According to transition-state theory on optB88-vdW//r²SCAN+rVV10, the reaction HfCl4 → HfCl3* + Cl* at a full inhibitor layer of dichlorodimethylsilane (bound by SiMe2Cl2 → SiC2H6* + 2 Cl*; 2.0 per nm²), less one molecule per cell, on clean W(110) surface (1.48 nm² supercell, gas pressure 10 Pa) (remark: not checked against measurements; from a constrained structure, not a true saddle; the inhibitors move aside, over an unknown barrier; with estimated vibrations) has a Arrhenius activation energy of the reaction from the adsorbed state (250 °C) of 0.42 eV, a log10 of the rate constant of the reaction from the adsorbed state in s⁻¹ (250 °C) of 9.1, a log10 of the reverse rate constant in s⁻¹ (250 °C) of 11.1 and a log10 of the forward rate per site in s⁻¹, ignoring the reverse reaction (250 °C) of 4.1. At the rev-vdW-DF2 level, the band of the torsion of SiH bonded to Ge (mixed with the bend of H bonded to Ge and Si; one mode per cell) at the reacting site after the step SiH3* → SiH* + H2(g) (at two bonded surface atoms (Ge-SiH3 and Ge-H)) on otherwise H-terminated Ge(110) (cell area 1.4 nm²) (remark: the product may have lower forms) shows a harmonic wavenumber of 419 cm-1. According to DFT-LDA, Ca-doped monoclinic Hf0.5Zr0.5O2 (P21/c) with Ca on 3.12% of cation sites and charge-compensating vacancies on 1.56% of O sites (epitaxial constraint: polar phase (001), biaxial strain -2%, orientation of lowest energy for this phase, 1 SQS, Zr16Hf15CaO63) (remark: not checked against measurements) has a shortest edge of the pseudocubic cell of 4.901 Å, a middle edge of the pseudocubic cell of 5.095 Å and a longest edge of the pseudocubic cell of 5.323 Å. According to PBE0-D3(BJ)//ωB97X-D3(BJ), the gas-phase ion-pair formation e⁻ + FeF2(CO)4 → FeF(CO)4⁺ + F⁻ + e⁻ (remark: not checked against measurements; a ground state's spin is unsure) has a thermochemical threshold energy at 0 K of 7.76 eV.